DFT results

At the HSE06-D3(BJ)//r2SCAN+rVV10 with a ωB97M-V cluster correction level, the reaction O-SiH2(NEt2)* + NH2 → O-SiH2(NEtCHMe)* + NH3 (hydrogen abstraction by a radical; following O-H* + SiH2(NEt2)2 → O-SiH2(NEt2)* + HNEt2; the grafted Si is bonded to one O of the surface) on (101) surface of α-cristobalite SiO₂ with 4.9 Q³ silanols per nm² (1.63 nm² cell) (remark: not checked against measurements) shows a reaction energy (from the separated reactants to the separated products) of -0.66 eV, a reaction energy (from the separated reactants to the adsorbed products, before desorption) of -0.80 eV and a desorption energy of the gaseous product of 0.14 eV.
At the r2SCAN+rVV10 level, the reaction [CH3S]* + Ru(EtCp)2 → EtCp* + [CH3S]Ru(EtCp) (Ru(EtCp)2 = bis(ethylcyclopentadienyl)ruthenium) at a full inhibitor layer of methanethiol (bound by MeSH → CH3S* + ½ H2; 6.2 per nm²), less one molecule per cell, on bare TiN(100) (1.78 nm² cell) (remark: not checked against measurements) shows a reaction energy (from the separated reactants to the separated products) of 3.93 eV.
According to rev-vdW-DF2, HCOOH(ads) → CHOH(ads) + O(ads) on Mo(110) at a F precoverage of 10.7 nm⁻² (1.12 nm² cell) (remark: not checked against measurements; the layer rearranges into a higher form than its reference, and a lower one may exist; the layer has a lower arrangement that the search missed) has a reaction energy (each species adsorbed separately) of -1.08 eV.
According to rev-vdW-DF2, the reaction cyclo[CH(O)CHCHCHCHCH]* + O* → cyclo[CCH(O)CHCHCHCH]* + OH* on Ru(10-11) (remark: not checked against measurements) has a reaction energy (each species adsorbed separately) of 0.66 eV.
According to rev-vdW-DF2, the formation of C* and N* from surface-bound CN on the (111) facet of Ir with preadsorbed C at an areal density of 3.9 nm⁻² (1.03 nm² cell) (remark: not checked against measurements; the search may have missed a lower arrangement of the layer) has a reaction energy (each species adsorbed separately) of 0.53 eV.
At the rev-vdW-DF2 level, BHF* dissociation to BF* + H* at the (211) surface of rhodium (remark: not checked against measurements) shows a reaction energy (each species adsorbed separately) of -1.50 eV.